We ran LAK on r²SCAN geometries on an O atom (bonded to 1 In, 1 Ga and 2 Zn; 3.30 Å from the defect) at an O vacancy (charge 0; the missing O was bonded to 1 In, 2 Ga and 1 Zn; nearest metals Ga at 1.6 Å, In at 2.1 Å, Ga at 2.2 Å, Zn at 2.5 Å and Ga at 2.9 Å) in low-density a-InGaZnO₄ (ρ = 4.75 g/cm³) (remark: such values missed their lab check; a learned potential made the glass) and found that its ¹⁷O quadrupole coupling constant (C_Q) is 2.15 MHz.